With HSE06 hybrid DFT, we obtain for Th6GdPb4LiCl36 (P3) a theoretical energy band gap of 4.9 eV. Calculations on Fe3Mn2Sb4 (C2/m) with r2SCAN meta-GGA yield a theoretical energy band gap of 0.0 eV.